Computed values

* Na4Br3F [Pm-3m, #221]: PBEsol (remark: doubtful) hole mass (harmonic mean over directions) 1.461 m_e
* CsKSe [R-3m, #166]: TPSSh calculated smallest direct gap 3.103 eV
* GaAg3 [P-6m2, #187]: LDA (remark: doubtful) mean Fermi velocity 11.14 10⁵ m/s
* B4PAsSb2 [Pmm2]: rev-vdW-DF2 lowest optical phonon at the zone centre (negative if imaginary) 106.8 cm⁻¹
* SbPTeSe2 [Cm, #8]: LDA (remark: doubtful: it includes the strain energy of another functional's geometry) formation energy -0.03 eV per atom
* Na3TaSe2Po2 [Fmm2, #42]: PBEsol (remark: doubtful) mean electronic relative permittivity 7.855, long-wavelength refractive index (mean over directions) 2.803
* Li2TlSbO4 [I-42m, #121]: LDA mean electronic relative permittivity 4.807, long-wavelength refractive index (mean over directions) 2.192, birefringence (extraordinary less ordinary index) -0.051
* LiZnAs [P63/mmc, #194]: r2SCAN density 4.483 g/cm³, mean distance to the nearest neighbour 2.590 Å, lattice constant a 4.116 Å, lattice constant c 7.436 Å, mean distance from the Li site to its 12 nearest neighbours 3.017 Å [experiment: LiZnAs (zincblende, F-43m): density 4.58 g/cm³]
* Cu2GaAlSe4 [I-42m, #121]: B1WC calculated band gap 1.36 eV [experiment: CuAl0.5Ga0.5Se2 (alloy): band gap 2.21 eV (single crystal, 10 K, from A exciton series, wavelength-modulated reflectivity)]
* Sc3Zn2Ga [P-3m1, #164]: LDA density of states within about 0.2 eV of the Fermi level 0.806 states/eV per atom
* CrTiSi3C5 [P3m1], +1% biaxial strain in the (0001) plane, other dimensions held: CHGNet 0.3.0 (machine-learned potential) lowest optical phonon at the zone centre (negative if imaginary) 33.09 cm⁻¹
* TaGe [P-6m2, #187]: PBEsol density of states within about 0.2 eV of the Fermi level 0.421 states/eV per atom, mean Fermi velocity 6.478 10⁵ m/s
* BaCu4As2 [Cmmm, #65], -1.2% (100) biaxial strain: PBEsol lowest optical phonon at the zone centre (negative if imaginary) 23.21 cm⁻¹
* Nb2Ni3Co [R-3m, #166], pressurized to 7.5 GPa: HSE06 lowest optical phonon at the zone centre (negative if imaginary) 31.51 cm⁻¹
* Mg4ZnS2Se3 [Imm2]: PET-OMat-S (machine-learned potential) lowest optical phonon at the zone centre (negative if imaginary) 50.37 cm⁻¹
* Sr2RuGa [R3m, #160], -0.75% (0001) biaxial strain: r2SCAN+rVV10 density of states within about 0.2 eV of the Fermi level 0.767 states/eV per atom, mean Fermi velocity 3.963 10⁵ m/s, energy relative to the unstrained cell 1.339 meV/atom, mean in-plane stress, positive in tension -0.915 GPa
* Ca2RhAuN [P4/mmm, #123]: r2SCAN formation energy -0.81 eV per atom
* WPt4 [I4/m, #87]: LDA density of states within about 0.4 eV of the Fermi level 0.808 states/eV per atom
* In6NP5 [P3m1, #156]: PBEsol volume 23.7 Å³ per atom
* RbKAu2SeS [Amm2, #38], -1% (001) biaxial strain: r2SCAN static dielectric constant 8.4
* Ti5Re3 [P4/mmm, #123]: r2SCAN+SOC volume 15.7 Å³ per atom
* MnBiSbO6 [P312, #149]: HSE06 shear modulus (Hill average) 49.81 GPa, Young's modulus (Hill average) 130.9 GPa, highest zone-centre vibration of the computed cell 652.5 cm⁻¹, largest spin moment on one atom 4.539 μB, Poisson's ratio (Hill average) 0.314, longitudinal speed of sound in a polycrystal 5.141 km/s
* BaY2Ag3 [P4/mmm, #123]: r2SCAN+SOC formation energy -0.29 eV per atom
* CaAu2Ge2 [I4/mmm]: PBEsol+D3(BJ) (remark: without LO-TO splitting) highest zone-center phonon frequency 275 cm⁻¹